| Crystal | System | Functional | Remark | Result |
|---|---|---|---|---|
| freestanding ZrO2 membrane with (001) faces and 4 cation layers, derived from the polar oIII polymorph (Pca2_1) | polar direction [001], H2O taken up on top and bottom (2 each per 27 Å² cell), faces identified by the polarization of the freshly cut slab | r2SCAN on r2SCAN+rVV10 geometries | the same calculation in r2SCAN+rVV10 missed its lab check; the film left that phase as it relaxed, and what it became depends on the search; rough, as the bare film leaves this phase | total-energy change on adsorption per H2O added to the pristine slab (negative if stabilizing) -1.379 eV |
| freestanding HfO2 membrane with (011) faces and 8 cation layers, derived from the polar oIII polymorph (Pca2_1) | polarization along c, NH3 adsorbed on both sides, 3 per side per 37 Å² surface cell | r2SCAN+rVV10 | not checked against measurements; includes the effect of the field from its faces' net charge; rough, as the bare film leaves this phase | total-energy change on adsorption per NH3 added to the pristine slab (negative if stabilizing) -0.922 eV |
| t-Hf0.5Zr0.5O2 (100) slab in vacuum (P42/nmc, 8 cation layers) | indices based on a 3.6 × 3.6 × 5.2 Å unit cell, alternating Hf/Zr layers, 1 substitution(s) of 2 F for one O per 37 Å² on each side | PBEsol on r2SCAN+rVV10 geometries | not checked against measurements; it may have no barrier to the lower form; rough, as the bare film leaves this phase; only metastable | reaction energy ΔE_r of the pristine film with HF, releasing H2O, per O replaced by 2 F (negative if favourable) -2.147 eV |